Computed values

Q: What does rev-vdW-DF2 give for the band of the torsion of OH bonded to Si (mixed with the rock of CH3 bonded to C; the higher in wavenumber of 2 such; one mode per cell) at the reacting site after the step O-H* + SiMe3(NEt2) → O-SiMe2(NEt2)* + CH4 on hydroxylated (101) face of α-cristobalite SiO₂ with 4.9 OH nm⁻² present as single silanols (1.6 nm² per periodic cell) (remark: such values missed their lab check in r2SCAN+rVV10; the product may have lower forms)?
A: The vibrational frequency in the harmonic approximation is 1020 cm⁻¹.

Q: What does r2SCAN+rVV10 give for the band of the bend of OH bonded to Ga (mixed with the bend of OH bonded to two Zn; one mode per cell) at the reacting site before the step O-AlCl2* + H2O → O-AlCl(OH)* + HCl (earlier: AlCl3 monomer binds at O-H and loses Cl as HCl) on amorphous InGaZnO₄ surface carrying 6.9 × 10¹⁴ OH/cm² (1.2 nm² per periodic cell) (remark: such values missed their lab check in r2SCAN+rVV10; one small patch, and a learned potential made the glass)?
A: The vibrational frequency in the harmonic approximation is 819 cm⁻¹.

Task: estimate the rev-vdW-DF2 result for the band of the W-F stretch of F bonded to W (one mode per cell) at the reacting site after the step WF6 → WF5* + F* on (2×2)-O/Ru(0001), 0.25 ML in hcp hollow sites (1.0 nm² per periodic cell) (remark: such values missed their lab check in r2SCAN+rVV10; the product may have lower forms).
Answer: vibrational frequency in the harmonic approximation 637 cm⁻¹

Task: estimate the r2SCAN+rVV10 result for a gain peak (mostly the Si-H stretch of SiH bonded to Ge and two Si) in the infrared difference spectrum (after less before, reacting groups only, field normal to the surface, 20 cm-1 line width) of the step SiH3Cl(g) → SiH2Cl* + H* (at the two atoms of one dimer (bare Si and bare Ge)) on clean Si(001)-2×1 (2.4 nm² cell) (remark: the product may have lower forms).
Answer: vibrational frequency in the harmonic approximation 2163 cm⁻¹